DFT results

Li$_5$Al$_4$(11$\bar{2}$0) (No. 164), 6.7-Å-thick slab
functional: r2SCAN meta-GGA
remark: doubtful: it includes the strain energy of another functional's geometry
surface energy: 0.91 J/m²

ZrTiO$_4$(100) (No. 31), 5.9-Å-thick slab
functional: DFT (PBE)
surface energy: 0.29 J/m²

TiSi (Cmmm), (100) surface, 14.5 Å film
functional: DFT (PBE)
remark: doubtful: it includes the strain energy of another functional's geometry
surface energy: 1.47 J/m²

MnBi(11$\bar{2}$0) (No. 194), 8.4-Å-thick slab
functional: DFT-LDA
remark: doubtful: it includes the strain energy of another functional's geometry
surface energy: 1.04 J/m²

Cd3ZnS2Se2 (Cm), (010) surface, 4.1 Å film
functional: DFT (PBEsol)
surface energy: 0.31 J/m²

SrIn$_2$Al$_2$(100) (No. 44), 9.4-Å-thick slab
functional: r2SCAN+rVV10
remark: doubtful: it includes the strain energy of another functional's geometry
surface energy: 0.81 J/m²

zinc-blende GaAs (F-43m), (110) surface, 10.2 Å film
functional: PET-MAD-S 1.6 (machine-learned potential)
surface energy: 0.67 J/m²
lab value: surface energy 0.76 J/m² ((110) face, fracture surface energy)

Y$_2$O$_3$(010) (No. 56), 18.2-Å-thick slab
functional: DFT (PBE)
remark: doubtful: it includes the strain energy of another functional's geometry
surface energy: 0.50 J/m²
lab value: Y2O3 (cubic, Ia-3): mean surface energy 1.66 J/m² (surface enthalpy)

corundum-type Ti$_2$O$_3$(0001), 4.6-Å-thick slab
functional: CHGNet 0.3.0 (machine-learned potential)
surface energy: 0.81 J/m²

TiNbRu$_2$(110) (No. 123), 4.4-Å-thick slab
functional: DFT (PBE)
surface energy: 2.14 J/m²

Al4AsSb3 (Cm), (010) surface, 4.3 Å film
functional: DFT (PBEsol)
surface energy: 0.55 J/m²

AlGaO$_3$(0001) (No. 148), 13.3-Å-thick slab
functional: DFT (PBEsol)
surface energy: 1.12 J/m²

Zr$_2$CoP(010) (No. 11), 5.5-Å-thick slab
functional: RPBE
remark: doubtful: it includes the strain energy of another functional's geometry
surface energy: 1.91 J/m²

CaCuP(11$\bar{2}$0) (No. 194), 4.0-Å-thick slab
functional: r2SCAN meta-GGA
surface energy: 1.15 J/m²

CdSb(010) (No. 61), 12.2-Å-thick slab
functional: vdW-DF-cx
surface energy: 0.49 J/m²

Ge$_2$SiC(11$\bar{2}$0) (No. 156), 5.3-Å-thick slab
functional: DFT (PBEsol)
surface energy: 0.98 J/m²